First-principles data

[r2SCAN+rVV10] (2 1 0)-oriented cubic barium metastannate surface: specific surface energy = 1.7 J m⁻²
[r²SCAN] SmRhGe₃ (samarium rhodium germanide) [I4mm, tetragonal], (2 1 3) slab: specific surface energy = 1.1 J m⁻²
[r²SCAN] (0 1 2)-oriented Co₃NiCa₄Si₈O₂₄ surface [P1, triclinic]: specific surface energy = 1.0 J m⁻²
[r²SCAN] Cu-Zr-Sn compound Cu₂ZrSn [P6₃/mmc, hexagonal], (202̄3) slab: specific surface energy = 1.6 J m⁻²
[r²SCAN] (202̄1)-oriented H-phase AlTi₂C surface: specific surface energy = 2.2 J m⁻²
[r²SCAN] (0 2 1)-oriented SnHgCu₂Te₃Se surface [Cm, monoclinic]: specific surface energy = 0.3 J m⁻²
[r²SCAN] Sc-Ti-Co compound ScTi₂Co₃ [P4/mmm, tetragonal], (1 1 0) slab: specific surface energy = 2.1 J m⁻²
[r²SCAN] (112̄1)-oriented C40 tantalum disilicide surface [P6₄22, hexagonal]: specific surface energy = 2.1 J m⁻²